Calculated properties

tetragonal Fe4Co3Ni(110) slab (P4/mmm) by r²SCAN => surface energy 2.4 J/m²
orthorhombic MoMn4OsZn2C(001) slab (Pmmm) by r²SCAN => surface energy 1.7 J/m²
K2MgSiO4 (C2221), (221) surface by r²SCAN => surface energy 0.8 J/m²
hexagonal nickel(II) sulfide(10-11) slab by r²SCAN => surface energy 0.9 J/m²
tetragonal BaGeSb2(112) slab (I-42d) by r²SCAN => surface energy 0.4 J/m²
tetragonal KNaRu2O6(211) slab (P4/mmm) by r²SCAN => surface energy 0.9 J/m²
trigonal Ba2Ni3(0001) slab (P-3m1) by r²SCAN => surface energy 0.3 J/m²
orthorhombic Nb6Mn6ZnGaSi4(001) slab (Pmm2) by r²SCAN => surface energy 2.3 J/m²